{"formula": "monoclinic ZrO₂", "case": "Ag on the Zr site, charge -2, spin 1/2, about C1 symmetry, nucleus: Ag with 4 O at 2.07 to 2.21 Å, part of the defect and with the most spin", "xc": "hybrid DFT (HSE06)", "remark": "transition-metal guests' couplings missed their lab check; the orbital term is left out, and may be large", "¹⁰⁷Ag isotropic hyperfine parameter A_iso [MHz]": 123, "axial component b of the ¹⁰⁷Ag hyperfine tensor (A_∥ = A_iso + 2b) [MHz]": 35.4}